Compound  Case  Theory  Remark  avg. ICOHP (Cu–Cu back bonds, intact), before modification, surface Cu binding 1 added F [eV]  avg. ICOHP (Cu–Cu back bonds, intact), after modification, surface Cu bound to 1 added F [eV]
F adsorbed on clean Cu(110), coverage 1.4 nm⁻²  surface unit cell of 0.72 nm²  r²SCAN+rVV10  from a provisional projection  -0.93  -0.83